At the transition-state theory on r²SCAN+rVV10 level, the reaction Hf(NMe2)4 → C8H23HfN4* + H* (by C-H scission; Hf(NMe2)4 = tetrakis(dimethylamido)hafnium) at a full inhibitor layer of butyl(dimethylamino)dimethylsilane (bound by SiMe2(nBu)(NMe2) → SiC8H20N* + ½ H2; 1.3 per nm²), less one molecule per cell, on pristine Cu(111) (1.48 nm² periodic slab, gas held at 10 Pa) (remark: not checked against measurements; assumes that the H is carried off; no path to this product was searched; with estimated vibrations) shows a log10 of net reaction events per site per second at 150 °C, disregarding competing reactions of -0.3, a log10 of net reaction events per site per second at 250 °C, disregarding competing reactions of -1.3 and a log10 of net reaction events per site per second at 350 °C, disregarding competing reactions of -1.9.